Compound & Case & Functional & Remark & Result \\
\hline
BF3 adsorbed on bare TiN(100) & coverage 0.86 per nm², intact & r²SCAN+rVV10 & - & deformation energy of the surface 0.37 eV; deformation energy of the adsorbate 2.47 eV; interaction energy of the deformed adsorbate and surface -4.81 eV; nonlocal dispersion term of the adsorption energy -0.26 eV; zero-point energy change on adsorption 0.02 eV; highest harmonic wavenumber of the adsorbate 1111 cm-1 \\
atomic O adsorbed on Ge(100)-(2×1), with one SH and one H on each dimer, and every SH on the same side of the row & coverage 0.78 per nm² & r²SCAN+rVV10 & a bond of the surface opens & deformation energy of the surface 0.88 eV; interaction energy of the deformed adsorbate and surface -6.30 eV; nonlocal dispersion term of the adsorption energy -0.09 eV; zero-point energy change on adsorption 0.08 eV; highest harmonic wavenumber of the adsorbate 780 cm-1 \\
Zr(NEtMe)4 adsorbed on bare cubic TaN(100), distorted & associative (non-dissociative) adsorption at 0.65 nm⁻² & r²SCAN+rVV10 & the thin slab distorts; the surface is metastable, as it has a lower form & deformation energy of the surface 1.01 eV; deformation energy of the adsorbate 2.52 eV; interaction energy of the deformed adsorbate and surface -7.42 eV; nonlocal dispersion term of the adsorption energy -1.56 eV \\
InCl3 adsorbed on bare Si(100), with buckled dimers (p(2×2)) & coverage 0.85 per nm², intact & r²SCAN+rVV10 & partly dissociated, with a bond stretched by over 18%; at best metastable, as a reacted form is lower in r2SCAN+rVV10 & deformation energy of the surface 1.06 eV; deformation energy of the adsorbate 2.90 eV; interaction energy of the deformed adsorbate and surface -7.53 eV; nonlocal dispersion term of the adsorption energy -0.35 eV; zero-point energy change on adsorption 0.02 eV; highest harmonic wavenumber of the adsorbate 457 cm-1 \\
HF adsorbed on the clean Cu(110) surface & associative (non-dissociative) adsorption at 0.93 nm⁻² & r²SCAN+rVV10 & - & deformation energy of the surface 0.01 eV; deformation energy of the adsorbate 0.02 eV; interaction energy of the deformed adsorbate and surface -0.39 eV; nonlocal dispersion term of the adsorption energy -0.09 eV; zero-point energy change on adsorption 0.03 eV; highest harmonic wavenumber of the adsorbate 3484 cm-1 \\
MeOH adsorbed on fluorinated rutile TiO2(110), with 5.2 terminal F and 5.2 bridging F per nm² & coverage 0.87 per nm², intact & r²SCAN+rVV10 & the surface is metastable, as it has a lower form & deformation energy of the surface 0.96 eV; deformation energy of the adsorbate 0.04 eV; interaction energy of the deformed adsorbate and surface -1.60 eV; nonlocal dispersion term of the adsorption energy -0.23 eV; zero-point energy change on adsorption 0.09 eV; highest harmonic wavenumber of the adsorbate 3449 cm-1 \\
SiMe3(OMe) adsorbed on fluorinated monoclinic HfO2(-111), with 18.3 F per nm² & associative (non-dissociative) adsorption at 0.76 nm⁻² & r²SCAN+rVV10 & the surface is metastable, as it has a lower form; a bond of the surface opens & deformation energy of the surface 1.30 eV; deformation energy of the adsorbate 0.43 eV; interaction energy of the deformed adsorbate and surface -2.93 eV; nonlocal dispersion term of the adsorption energy -0.36 eV \\
NiCp2 adsorbed on bare Rh(111) & associative (non-dissociative) adsorption at 1.01 nm⁻² & r²SCAN+rVV10 & partly dissociated, with a bond stretched by over 18%; the clean slab may have lower forms & deformation energy of the surface 0.58 eV; deformation energy of the adsorbate 5.93 eV; interaction energy of the deformed adsorbate and surface -10.09 eV; nonlocal dispersion term of the adsorption energy -1.21 eV \\